Hhfac adsorbed on Al/Cu-terminated η2-CuAl(001) (axes b < c < a) (Hhfac: hexafluoroacetylacetone (enol)) was studied in detailed balance with unit sticking on r2SCAN+rVV10//rev-vdW-DF2 (remark: the same calculation in rev-vdW-DF2 missed its lab check on binding energies), where its lg(k_des/s⁻¹) at T = 200 °C equals -14.8, its lg(k_des/s⁻¹) at T = 300 °C equals -8.9 and its lg(k_des/s⁻¹) at T = 400 °C equals -4.8. HCN* on Al-terminated NiAl(100) was studied in detailed balance with unit sticking on optB88-vdW//rev-vdW-DF2 (remark: the same calculation in rev-vdW-DF2 missed its lab check on binding energies), where its lg(k_des/s⁻¹) at T = 200 °C equals -9.2, its lg(k_des/s⁻¹) at T = 300 °C equals -4.6 and its lg(k_des/s⁻¹) at T = 400 °C equals -1.4. Al(C2H5)2Cl adsorbed on the Al/Co-terminated CoAl(110) surface was studied in detailed balance with unit sticking on rev-vdW-DF2 (remark: this method missed its lab check on binding energies), where its lg(k_des/s⁻¹) at T = 200 °C equals -0.8 and its lg(k_des/s⁻¹) at T = 300 °C equals 2.4. SiCl3I* on Si-terminated Mo5Si3(110) was studied in detailed balance with unit sticking on optB88-vdW//rev-vdW-DF2 (remark: the same calculation in rev-vdW-DF2 missed its lab check on binding energies), where its lg(k_des/s⁻¹) at T = 200 °C equals 9.8, its lg(k_des/s⁻¹) at T = 300 °C equals 10.9 and its lg(k_des/s⁻¹) at T = 400 °C equals 11.6. RuO3 adsorbed on the Al/Ru-terminated RuAl(110) surface was studied in detailed balance with unit sticking on RPBE//rev-vdW-DF2 (remark: the same calculation in rev-vdW-DF2 missed its lab check on binding energies; some starts fell apart, so it may be short-lived), where its lg(k_des/s⁻¹) at T = 200 °C equals -22.9, its lg(k_des/s⁻¹) at T = 300 °C equals -15.8 and its lg(k_des/s⁻¹) at T = 400 °C equals -10.8. AlH2(Me-amd) adsorbed on Al/Cu-terminated θ-CuAl2(101) (Me-amd: N,N'-dimethylacetamidinate) was studied in detailed balance with unit sticking on rev-vdW-DF2 (remark: this method missed its lab check on binding energies), where its lg(k_des/s⁻¹) at T = 200 °C equals 3.5, its lg(k_des/s⁻¹) at T = 300 °C equals 6.3 and its lg(k_des/s⁻¹) at T = 400 °C equals 8.3. SiBr3I adsorbed on the TiSi2 (131) facet terminated by silicon and titanium (C54 structure, a axis shortest, c axis longest) was studied in detailed balance with unit sticking on rev-vdW-DF2 (remark: this method missed its lab check on binding energies; an adsorbate has partly split; some starts fell apart, so it may be short-lived), where its lg(k_des/s⁻¹) at T = 200 °C equals -9.3, its lg(k_des/s⁻¹) at T = 300 °C equals -4.8 and its lg(k_des/s⁻¹) at T = 400 °C equals -1.7. SiF2* on Pt(111) was studied in detailed balance with unit sticking on optB88-vdW//rev-vdW-DF2 (remark: the same calculation in rev-vdW-DF2 missed its lab check on binding energies), where its lg(k_des/s⁻¹) at T = 200 °C equals -16.9, its lg(k_des/s⁻¹) at T = 300 °C equals -11.0 and its lg(k_des/s⁻¹) at T = 400 °C equals -6.9.